Computed values

Compound & Method & Remark & Work of separation per unit area [J m-2] \\
\hline
Ccce AuSn4(110) on I-42m Zr3GeO8(101) & r2SCAN+rVV10 & this method failed a lab check: work of separation & 0.82 \\
tetragonal BaSrTi$_{2}$O$_{6}$(110) [perovskite (100)] with a face-centered cubic Rh(100) overlayer & r2SCAN+rVV10 & this method failed a lab check: work of separation & 2.73 \\